DFT results

Within r2SCAN on HSE06 geometries, an oxygen–niobium defect pair (O$_{\mathrm{i}}$–Nb$_{\mathrm{Zr}}$) in m-zirconium(IV) oxide (charge -2, spin 1/2, about C1 symmetry, nucleus: Zr with 7 O at 2.05 to 2.38 Å, 3.42 Å from the atom with the most spin) (remark: hardly checked against measurements for such a metal; the isotropic part lacks core polarization; in a test radical the isotropic part was over 25% off the all-electron value) is found to have a ⁹¹Zr anisotropic hyperfine coupling constant b (A∥ = a + 2b) of 0.45 MHz.